NbSn2Se6 [C2/m] by TM -> density of states within about 0.2 eV of the Fermi level 0.227 states/eV per atom
NbAu5 [Cmmm], +2% biaxial strain in the (001) plane by LDA -> density of states within about 0.2 eV of the Fermi level 0.840 states/eV per atom
NbAu [P4/mmm] by v2-sregTM -> density of states within about 0.2 eV of the Fermi level 0.852 states/eV per atom, mean Fermi velocity 5.261 10⁵ m/s
TaW₂N₃ [#155], keeping the TaV₂N₃ lattice by LDA -> density of states within about 0.2 eV of the Fermi level 0.394 states/eV per atom
LaZrP2 [R-3m] by r2SCAN -> density of states within about 0.2 eV of the Fermi level 0.390 states/eV per atom, mean Fermi velocity 6.121 10⁵ m/s
TiFe5B2 [Immm], on the lattice of HfFe5B2 by r2SCAN (remark: doubtful) -> density of states within about 0.2 eV of the Fermi level 0.365 states/eV per atom, spin polarisation near the Fermi level 2.34 %, largest spin moment on one atom 2.480 μB
As4Te3 [R-3m], -0.8% biaxial strain in the (0001) plane by PBEsol (remark: doubtful) -> density of states within about 0.2 eV of the Fermi level 0.121 states/eV per atom
GePbC [#46], pressurized to 9 GPa by PBEsol -> density of states within about 0.2 eV of the Fermi level 0.358 states/eV per atom
SrPd₂Pb₂ [#129] by optB86b-vdW -> density of states within about 0.2 eV of the Fermi level 0.561 states/eV per atom
TaCoNi [#63] by LDA -> density of states within about 0.2 eV of the Fermi level 0.744 states/eV per atom
NiGaSe₂ [#115], pressurized to 1.5 GPa by PBEsol -> density of states within about 0.2 eV of the Fermi level 0.626 states/eV per atom, mean Fermi velocity 3.170 10⁵ m/s
In₂GeS₄ [#119] by LDA -> density of states within about 0.2 eV of the Fermi level 0.180 states/eV per atom
6R-TaS2 [R3m], -0.8% uniaxial strain along [1-100] by LDA -> density of states within about 0.2 eV of the Fermi level 0.570 states/eV per atom
CoSn2 [I4/mcm] by rSCAN -> density of states within about 0.2 eV of the Fermi level 0.456 states/eV per atom
AgCu₂AsTe₄ [#121] by SG4 -> density of states within about 0.2 eV of the Fermi level 0.280 states/eV per atom
PtAgRu₆ [#10] by LDA (VWN) -> density of states within about 0.2 eV of the Fermi level 0.919 states/eV per atom